orthorhombic calcium hafnium sulfide (CaHfS₃) (Pnma, no. 62), (100) surface plane, 3.5 Å slab
functional: HSEsol
electron affinity: 4.44 eV

monoclinic HfSeTe (C2/m, no. 12), 2D form, 1-layer slab
functional: r2SCAN+D3(BJ)
electron affinity: 4.80 eV

monoclinic BiAlTe₃(001) surface (P2₁/m, no. 11), 21.4 Å slab
functional: HISS+SOC
electron affinity: 4.30 eV

CdHg4SeTe4 (Imm2), (010) surface, 9.1 Å film
functional: HISS
electron affinity: 4.17 eV

post-perovskite magnesium metasilicate(110) surface, 5.2 Å slab
functional: r2SCAN+rVV10
electron affinity: 2.78 eV

BeZn2Te3 (Imm2), (100) surface, 10.4 Å film
functional: DFT-PBEsol
electron affinity: 3.49 eV

Cu2HgSiS2Se2 (Fmm2), (110) surface, 5.6 Å film
functional: DFT-PBEsol
electron affinity: 4.96 eV

tetragonal Pb₂SSe(110) surface (I4₁/amd, no. 141), 10.6 Å slab
functional: TASK
electron affinity: 3.39 eV

tetragonal Cs₂GeCl₄Br₂(100) surface (I4/mmm, no. 139), 11.1 Å slab
functional: DFT-r2SCAN
electron affinity: 4.79 eV

rhombohedral LaAgSeTe(112̄0) surface (R3̄m, no. 166), 7.1 Å slab
functional: DFT-HSE06
electron affinity: 2.85 eV

rhombohedral Fr₂HCl(112̄0) surface (R3̄m, no. 166), 14.2 Å slab
functional: DFT-HSE06
electron affinity: 0.77 eV

orthorhombic SrCa₂Te₃(010) surface (Immm, no. 71), 6.4 Å slab
functional: optB88-vdW
electron affinity: 2.87 eV

rhombohedral HgZn₄STe₄(112̄0) surface (R3m, no. 160), 4.3 Å slab
functional: DFT-r2SCAN
electron affinity: 3.23 eV

tetragonal Mg₂CdZnSe₄(100) surface (I4̄2m, no. 121), 11.8 Å slab
functional: DFT-HSE06
electron affinity: 5.12 eV

trigonal GaAlSeS (P3̄m1, no. 164), 2D form, 2 layers thick
functional: HSE06+D3
electron affinity: 4.19 eV

ZrSe2Cl2 (C2/m), sheet, 1 layer
functional: HSE12
electron affinity: 3.99 eV